First-principles data

Task: estimate the LDA on r²SCAN+rVV10 geometries result for a free-standing β-Ga<sub>2</sub>O<sub>3</sub> (100) slab (C2/m phase) with 6 cation layers (indexed with a = 12.2 Å, b = 3.0 Å, c = 5.8 Å, (2×1) slab, each surface with 1 adsorbed H<sub>2</sub>O per 35 Å²) (remark: not checked against measurements).
Answer: energy relative to the bulk β (C2/m) phase and free H2O at 0 K 64.0 meV per cation